Simulation summary

Calculations on gaseous SiBr(NMe2)3⁻ (doublet, anion of: bromotris(dimethylamino)silane) with ωB97X-D3(BJ) (remark: the ion is at best metastable) yield a largest N-Si-N angle of 107 degrees.
With ωB97M(2)//PBE0-D3(BJ), we obtain for the gas-phase reaction TeHF → Te + HF (remark: not checked against measurements; the products need a change of spin) an activation enthalpy at 298 K (one step) of 189.4 kJ/mol.
With RPBE//rev-vdW-DF2, we obtain for the dissociation of Al(acac)I2* into AlI2* and acac* on Al/Ir-terminated IrAl(110) (acac: acetylacetonate) (remark: this method puts whole depositions too far uphill) a reaction energy (each species adsorbed separately) of 0.39 eV.
With ωB97M-V//ωB97X-D3(BJ), we obtain for the gas-phase ligand exchange Ni(CH2CHCH2)Cp + AlH3 → NiHCp + AlH2(CH2CHCH2) (remark: not checked against measurements) a reaction enthalpy at 298 K of 69.2 kJ/mol, a Gibbs energy of reaction at 100 °C and 1 bar of 47.1 kJ/mol, a Gibbs energy of reaction at 200 °C and 1 bar of 41.0 kJ/mol, a Gibbs energy of reaction at 300 °C and 1 bar of 34.8 kJ/mol and a Gibbs energy of reaction at 400 °C and 1 bar of 28.5 kJ/mol.
Calculations on the reaction Mo((CH3)3CN)2Cl2* + Al(CH3)2* → Mo((CH3)3CN)2Cl* + Al(CH3)2Cl* on Mo(110) with r2SCAN+rVV10//rev-vdW-DF2 (remark: this method puts whole depositions too far uphill) yield a reaction energy (each species adsorbed separately) of 0.23 eV.
With r2SCAN+rVV10, we obtain for lone chromium atom on a free-standing one-layer 1H-MoTe2 membrane with one missing Te atom in the top face (adsorption from the upper side, 62 sheet atoms per supercell) a highest filled level relative to the vacuum (on the atom's side) of -4.85 eV and a lowest empty level relative to the vacuum (on the atom's side) of -4.30 eV.
Calculations on the gas-phase ligand exchange Si(CH3)4 + AlH3 → SiH(CH3)3 + AlH2(CH3) with r2SCAN-D4//ωB97X-D3(BJ) (remark: not checked against measurements) yield an activation enthalpy at 298 K (from separated reactants, singlet path) of 73.3 kJ/mol.
With r2SCAN+rVV10, we obtain for a T-phase (P42/nmc) HfO2 (112) film with 8 layers of metal ions and vacuum on both sides (indexing cell 3.6 Å × 3.6 Å × 5.2 Å, O-to-NH substitution density of 1 per 36 Å² per side) (remark: not checked against measurements; it may have no barrier to the lower form; only metastable) a mean bond length of NH bound to 2 cations (at the surface) of 2.15 Å, a mean Bader charge of NH bound to 2 cations (at the surface) of -1.17 e, a mean bond length of O bound to 3 cations (at the surface) of 2.15 Å and a mean Bader charge of O bound to 3 cations (at the surface) of -1.31 e.